LDA run on Cu4Rh3 (space group I4/mmm, #139), (110) facet, 7.5 Å film finished: calculated band gap = 0.00 eV
GGA-PBEsol run on Ta3TiVC5 (space group I4mm) finished: calculated band gap = 0.00 eV
HSE run on Sn2PbTe3 (space group Immm, #71) finished: calculated band gap = 0.49 eV
HSE run on Hg3ZnCd6Se2Te8 (space group Pm, #6) finished: calculated band gap = 0.74 eV